Simulation summary

| Formula | Case | Functional | Remark | Result |
|---|---|---|---|---|
| F-terminated α-cristobalite SiO₂(101) (4.9 F nm⁻²) | etch step (*O)2SiF2 + CF2(g) → (*O)SiF2-CF2-*O (CF2 inserting into the Si-O back bond; once the site has reacted with 1 HF), 1.63 nm² supercell | HSE06-D3(BJ)//r2SCAN+rVV10 | not checked against measurements | energy change on adsorption of the intact reactant (negative if bound) -0.19 eV; ΔE_rxn from isolated reactants to product -0.78 eV; E(product) − E(separated reactants) at the best site found -0.87 eV |
| (2×1) Si(100) with one chlorine atom chemisorbed on each atom of the surface dimers | etch step (*Si)2(*SiCl)SiCl + HCl(g) → (*Si)2SiCl2 + *SiHCl (HCl breaking the Si-Si dimer bond; biaxially strained by -2%), 1.14 nm² supercell | r2SCAN+rVV10 | not checked against measurements | energy change on adsorption of the intact reactant (negative if bound) -0.16 eV; ΔE_rxn from isolated reactants to product 0.16 eV |
| bare GaN(101̄0) with an in-plane strain of +3.0% | reaction Ga(CH3)3(g) → Ga(CH3)2* + CH3* (dissociative adsorption; Ga(CH3)2 goes to the N atom and CH3 to the Ga atom) at two bonded surface atoms (bare Ga and bare N), surface cell area 1.40 nm² | rev-vdW-DF2//r2SCAN+rVV10 | not checked against measurements | energy of adsorption before reaction, with negative values for bound states -1.27 eV; energy of reaction, from isolated reactants to product -2.20 eV |
| H-covered Ge(110) surface, apart from the reacting sites | reaction SiH2Cl2(g) → SiHCl2* + H* (dissociative adsorption) at two bonded surface atoms (bare Ge and bare Ge), surface cell area 1.36 nm² | HSE06-D3(BJ)//r2SCAN+rVV10 with a ωB97M-V cluster correction | not checked against measurements | energy of adsorption before reaction, with negative values for bound states -0.48 eV; energy of reaction, from isolated reactants to product -1.86 eV |